Computed values

ZnRh₃ (P6̄m2, hexagonal)
functional: DFT-PBEsol
volume: 13.5 Å³/atom

LaPd4Zn (Cmmm)
functional: DFT-HSE06
Debye temperature (elastic): 264.9 K

BeZnB (F4̄3m, cubic)
functional: AM05
volume: 9.9 Å³/atom

cassiterite (SnO₂), [001]–[110] shear strain: +1.5%
functional: PBEsol on HSE06 bands + spin-orbit coupling
electron mobility (directional average, 300 K): 376.8 cm² V⁻¹ s⁻¹
measured: SnO2 (P42/mnm): electron mobility = 260 cm²/(V s) (single crystal, undoped)